DFT results

TiNbRu2 in P4/mmm, tetragonal | PET-OMAD-S (machine-learned potential) (remark: without LO-TO splitting) | maximum zone-center phonon frequency (no LO-TO splitting): 345 cm-1
NbNi4Al5 in P4/mmm, tetragonal | MACE-MPA-0 (machine-learned potential) (remark: without LO-TO splitting) | maximum zone-center phonon frequency (no LO-TO splitting): 342 cm-1
KRuO3 in R-3m | SevenNet-l3i5 (machine-learned potential) (remark: without LO-TO splitting) | maximum zone-center phonon frequency (no LO-TO splitting): 582 cm-1
ordered Hf0.8Zr0.2Co in P4/mmm, tetragonal | MACE-MPA-0 (machine-learned potential) (remark: without LO-TO splitting) | maximum zone-center phonon frequency (no LO-TO splitting): 174 cm-1
Ba2YO3F in P4/nmm | DFT (PBEsol) (remark: without LO-TO splitting) | maximum zone-center phonon frequency (no LO-TO splitting): 566 cm-1
IrNiSi in F-43m, cubic | DFT (PBEsol) (remark: without LO-TO splitting) | maximum zone-center phonon frequency (no LO-TO splitting): 407 cm-1
Ni2Sn3 in P63/mmc, hexagonal | PET-OMat-S (machine-learned potential) (remark: without LO-TO splitting) | maximum zone-center phonon frequency (no LO-TO splitting): 216 cm-1
Ta2W2VC5 in I4/mmm | PET-OMAD-S (machine-learned potential) (remark: without LO-TO splitting) | maximum zone-center phonon frequency (no LO-TO splitting): 778 cm-1